DFT results

- cubic ZrK2Rb2Po4 in P23: r2SCAN E_f -1.06 eV per atom
- tetragonal ordered AuGa1.5Al0.5 in P4/nmm: r2SCAN E_f -0.29 eV per atom
- monoclinic RhOSe in P21/c: r2SCAN+rVV10 E_f -0.51 eV per atom
- monoclinic SnSb2O7 in C2/c: r2SCAN+rVV10 E_f -1.64 eV per atom
- orthorhombic MnLaSi2 in Cmcm: r2SCAN E_f -0.66 eV per atom
- In2WN2 in Pmm2: r2SCAN E_f -0.25 eV per atom
- KAu3GeS4 in C2/c: r2SCAN E_f -0.49 eV per atom
- Cs2MnH9 in P63/mmc: r2SCAN E_f -0.16 eV per atom